Gd-doped tetragonal (P42/nmc) Hf0.5Zr0.5O2 with Gd on 6.25% of cation sites and compensating vacancies on 1.56% of O sites (on a (001) polar-phase template at -2% epitaxial strain, in its own energetically favored orientation, one Hf15Zr15Gd2O63 quasirandom configuration) was studied in DFT-PBEsol (remark: not checked against measurements), where its tr(ε_∞)/3 equals 5.31.